| Crystal | Case | Theory | Remark | log₁₀ of the net reaction rate per surface site (s⁻¹) at 150 °C, side reactions ignored | log₁₀ of the net reaction rate per surface site (s⁻¹) at 250 °C, side reactions ignored | log₁₀ of the net reaction rate per surface site (s⁻¹) at 350 °C, side reactions ignored |
|---|---|---|---|---|---|---|
| amorphous SiO$_2$ with 4.1 OH per 100 Å² of surface | reaction O-H* + Ta(NMe2)5 → O-Ta(NMe2)4* + HNMe2 (Ta(NMe2)5 = pentakis(dimethylamido)tantalum) at a full inhibitor layer of bis(dimethylamino)dimethylsilane (bound by SiMe2(NMe2)2 + H* → SiC4H12N* + C2H7N; 2.1 per nm²), less one molecule per cell,, 1.45 nm² cell, gas at 10 Pa | transition-state theory on HSE06-D3(BJ)//r2SCAN+rVV10 | not checked against measurements; one patch of a glass that a learned potential made; the reference layer relaxed to a lower form; the slab has a lower form; with estimated vibrations | 3.6 | 2.7 | 2.1 |